| formula | space group | theory | remark | E_f [eV/atom] | experiment |
|---|---|---|---|---|---|
| Li3AsO4 | I-42m | GGA-PBEsol | - | -2.0 | Li3AsO4 (orthorhombic, Pmn21): formation enthalpy -1623.4 kJ/mol, or -2.1032 eV/atom (298 K) |
| SrIrGe3 | I4mm | r²SCAN+rVV10 | - | -0.6 | - |
| BiAgCaSr | F-43m | DFT-LDA | - | -0.7 | - |
| scheelite-type yttrium orthovanadate | I41/a | DFT-LDA | - | -3.4 | - |
| RuW4Ta | Cmm2 | SCAN | doubtful: it includes the strain energy of another functional's geometry | 0.0 | - |
| hafnium monoboride | Cmcm | GGA-PBEsol | - | -0.8 | HfB (phase not stated): formation enthalpy -47 kcal/mol (298 K) |
| ScSbO3 | R3m | HSE | - | -2.5 | - |
| CaRbCsCl2Br2 | I4mm | GGA-PBEsol | - | -2.2 | - |